Calculated properties

Crystal & Symmetry & Case & Theory & Remark & Result \\
\hline
Ni$_2$Al$_3$ & P$\bar{3}$m1 & interstitial Br (Br$_{i}$) diffusion, direction of highest diffusivity, parallel to the (001) plane, at equilibrium Br replaces one Ni and pushes it off its site & r2SCAN+rVV10 + harmonic transition-state theory on rescaled r2SCAN geometries and vibrations & not checked against measurements; the lowest interstitial has a host atom off its site, which may take a high barrier to reach; one saddle of the network is mostly a move of host atoms, with an assumed prefactor; most of the impurity would be trapped at vacancies, so a measured diffusivity would be lower; reaching this path from the most stable site may cost more & log₁₀ D (D in m²/s) at 100 °C -20.6; log₁₀ D (D in m²/s) at 400 °C -14.7; log₁₀ D (D in m²/s) at 800 °C -11.9; activation energy for diffusion from the Arrhenius slope at 400 °C 0.99 eV; log10 of the diffusion pre-exponential factor D$_0$ (m²/s) at 400 °C -7.2 \\
bare MgO(100) & - & reaction Mg* + 2 HCl(g) + 2 N2H4(g) → Mg vacancy holding 2 H + MgCl2(N2H4)2(g) at a top Mg atom (originally bonded to 5 O), 1.41 nm² cell & RPBE//r2SCAN+rVV10 & not checked against measurements & ΔE$_{overall}$ per atom removed -1.16 eV \\
reaction Co(acac)2* → Co(CH3C(O)CHC(CH2)O)(acac)* + H* on Si-terminated CoSi2(111) precovered with 5.4 Cl per nm² & - & 1.49 nm² cell, acac: acetylacetonate & rev-vdW-DF2 & this method missed its lab check on clean surfaces' barriers & barrier height from the adsorbed reactant to the transition state 0.83 eV; E$_{TS}$ relative to the gas-phase reactant -1.66 eV \\
an extra Zn atom in amorphous GeO2 & - & charge +2, mean over cells' lowest sites & r²SCAN & this method missed its lab check; a learned potential made the glass & d$_{min}$(Zn–X), X = any neighbouring atom 1.96 Å \\
Si(100)-(2×1), with one H on each dimer atom & - & reaction Si-H* + PO(OMe)3 → Si-PO(OMe)2* + MeOH (ligand exchange on a hydrogen-ended surface), 1.18 nm² cell & r2SCAN+rVV10 & - & Δμ$_⊥$ per cell (TS minus unreacted surface, positive toward vacuum) 0.74 e Å; q$_{Hirshfeld}$(reacting Si) at the TS -0.06 e; q$_{Hirshfeld}$(reacting H) at the TS 0.09 e; q$_{Hirshfeld}$(reacting P) at the TS 0.49 e; q$_{Hirshfeld}$(reacting O) at the TS -0.07 e; Δμ$_⊥$ per cell after the step vs. the surface before it (positive outward, any gas product removed) 0.23 e Å \\
the gas-phase ligand exchange WO2Cl2 + BBr3 → WO2BrCl + BBr2Cl & - & - & ωB97M-V//ωB97X-D3(BJ) & not checked against measurements & enthalpy of the singlet transition state for step 2 of 2 relative to the separated reactants at 298 K 21.1 kJ mol⁻¹ \\
Ti2AlC & P63/mmc & MAX-phase structure, in tension along [0001], other stresses relaxed & r²SCAN & - & transverse strain ε_[2$\bar{1}$$\bar{1}$0] under an applied tensile strain of 15% -1.9 %; transverse strain ε_[2$\bar{1}$$\bar{1}$0] under an applied tensile strain of 17.5% -2.1 %; transverse strain ε_[2$\bar{1}$$\bar{1}$0] under an applied tensile strain of 20% -2.2 %; transverse strain ε_[2$\bar{1}$$\bar{1}$0] under an applied tensile strain of 22.5% -2.3 %; transverse strain ε_[2$\bar{1}$$\bar{1}$0] under an applied tensile strain of 25% -2.4 %; transverse strain ε_[2$\bar{1}$$\bar{1}$0] under an applied tensile strain of 27.5% -2.4 % \\
ferroelectric lithium tantalate & - & Rh on the Li site (Rh$_{Li}$) & HSE06 & a further charge may be stable; the carriers may be the host's own; a charge may not be stable & upper limit of the stable charge-state range 5 e \\